Mo–O bond cleavage in MoO2(OH)-OMoO2OH (a cluster model of MoO3) by H3PO4 in aqueous solution, no additional explicit waters, 1 M etchant, path with the incoming group binding the metal first by PBE0-D3(BJ)/SMD//B3LYP-D4 (remark: this method missed its lab check; the metal has fewer neighbors than in many solids, so may react far more easily than its film; the metal may hold too few waters; ωB97M-V's barriers on metals are below measured ones; forms with a further bridge, which can be much lower, were left out) => ΔG‡ at 25 °C (maximum rise in G from the reactants or any prior minimum) 33.2 kJ mol⁻¹, log10 of the per-bond transition state theory rate in s⁻¹ at 25 °C in 1 M etchant 7.0
Cl-modified Cu(111) (18.2 Cl nm⁻² added to the bare surface), recoil ejection of CuCl from the surface, collective kick of the CuCl unit (shared ligands in) along the surface normal, outward, 1 Cu–Cu, 3 Cu–Cl and 2 Cl–Cu bonds to the surface, Cu at −1.75 Å relative to the highest atom, 0.66 nm² cell, 0 K by r2SCAN+rVV10 on r2SCAN geometries (remark: the same calculation in r2SCAN missed its lab check on differences between elements' cohesive energies) => rigid separation energy of neutral CuCl from the surface (no atoms relaxed) 4.04 eV